Q: What does r²SCAN give for Ca3Mg2In9 (Immm, no. 71)?
A: The enthalpy of formation is -0.4 eV per atom.

Task: estimate the r²SCAN result for CaAsO3 (Cmcm).
Answer: imaginary dielectric function ε_2 (interband only) at 3 eV 0.20 and imaginary dielectric function ε_2 (interband only) at 5 eV 0.88

Task: estimate the r²SCAN result for PaRu2Au (P4/mmm, no. 123).
Answer: real dielectric function ε_1(633 nm) 6.8 and imaginary dielectric function ε_2(633 nm) 21

Task: estimate the r²SCAN result for ScHf4Zr3 (Pmm2, no. 25).
Answer: calculated electronic band gap 0.0 eV

Task: estimate the r²SCAN result for Zr2Co3Ga (P6_3/mmc, no. 194).
Answer: C_abs/V of a small sphere in water (400–700 nm) 12 μm²/μm³ and C_abs/V of a small sphere in water (700–1350 nm) 3.8 μm²/μm³

Q: What does HSE06 give for RbSrTiF6 (Imma, no. 74)?
A: The calculated electronic band gap is 3.3 eV.

Task: estimate the r²SCAN result for MnCuSb2 (Amm2, no. 38).
Answer: total magnetic moment per atom 0.9 μB per atom

Task: estimate the r²SCAN result for Ca2CmSbO6 (Pc, no. 7).
Answer: E_VBM − E_VBM(opposite spin) 0.63 eV and energy separation between the spin-up and spin-down conduction band minima 0.07 eV

Task: estimate the r²SCAN result for NiCu (Pnma, no. 62).
Answer: volume 11 Å³ per atom

Task: estimate the r2SCAN+rVV10 result for ditellurium bromide (Pnma, no. 62).
Answer: K/μ 1.86, longitudinal speed of sound 2.61 km/s, shear sound velocity 1.46 km/s, mean sound velocity v_m 1.63 km/s, characteristic Debye temperature Θ 151 K and amorphous limit of the lattice thermal conductivity 0.30 W/(m K)
As measured, Te2Br (phase not stated) has a Debye temperature of 135 K (calorimetric, low-temperature limit, from 1.5 to 5 K).

Q: What does r²SCAN give for BaLaCu2Ge2 (P-3m1)?
A: The Ba 5d partial density of states at the Fermi level per eV per Ba atom is 0.20, the La 5d partial density of states at the Fermi level per eV per La atom is 0.35, the La 4f partial density of states at the Fermi level per eV per La atom is 0.072, the Cu 3d partial density of states at the Fermi level per eV per Cu atom is 0.14, the Ge 4s partial density of states at the Fermi level per eV per Ge atom is 0.010 and the Ge 4p partial density of states at the Fermi level per eV per Ge atom is 0.67.

Q: What does r²SCAN give for Sr3Ta6Si4O26 (P-62m, no. 189)?
A: The elastic constant C11 is 239 GPa, the elastic constant C12 is 78.2 GPa, the elastic constant C13 is 6.1 GPa, the elastic constant C33 is 214 GPa and the elastic constant C44 is 59.6 GPa.

Task: estimate the r²SCAN result for La3AgAl2 (P4/mmm, no. 123).
Answer: imaginary dielectric function ε_2 (interband only) at 3 eV 9.8 and imaginary dielectric function ε_2 (interband only) at 5 eV 4.8

Task: estimate the HSE06 result for La2TeS2 (P-3m1).
Answer: calculated electronic band gap 2.6 eV

Task: estimate the r²SCAN result for barium orthotellurate (R-3, no. 148).
Answer: in-plane (ab) hole effective mass 2.9 mₑ and m*_h,∥c 3.0 mₑ

Task: estimate the r2SCAN+U result for Co2HTeO6 (P1, no. 1).
Answer: NN H–O separation 0.98 Å, NN Co–O separation 1.88 Å and NN Te–O separation 1.89 Å